First-principles data

At the RPBE//r2SCAN+rVV10 level, the reaction Zn (adatom) + In (top layer) → Zn (top layer) + In (adatom) (an adatom's exchange into the top layer) on clean InP (110) (periodic surface cell, 1.47 nm²) (remark: not checked against measurements) shows an activation barrier of 1.09 eV and a reverse barrier of 1.48 eV.